DFT results

crystal, system, theory, remark, result
Mo(N(CH3)2)3 adsorbed on Mo/Si-terminated tetragonal MoSi2(110), -, rev-vdW-DF2, -, shortest bond from adsorbate Mo to surface Si 2.29 Å; shortest bond from adsorbate Mo to surface Mo 2.97 Å; shortest bond from adsorbate N to surface Mo 2.24 Å; longest Mo-N bond length within the adsorbate 2.16 Å; longest C-N bond length within the adsorbate 1.48 Å
MoO2Br2 adsorbed on Si-terminated Mo3Si(110) precovered with 3.7 N(CH3)2 per nm², 1.35 nm² cell, rev-vdW-DF2, "the layer rearranges into a higher form than its reference, and a lower one may exist; the search may have missed a lower arrangement of the layer", shortest bond from adsorbate Mo to surface Si 2.44 Å; shortest bond from adsorbate Mo to surface Mo 2.68 Å; shortest bond from adsorbate O to surface Si 1.70 Å; shortest bond from adsorbate O to surface Mo 2.15 Å; longest Mo-Br bond length within the adsorbate 2.58 Å; longest Mo-O bond length within the adsorbate 2.06 Å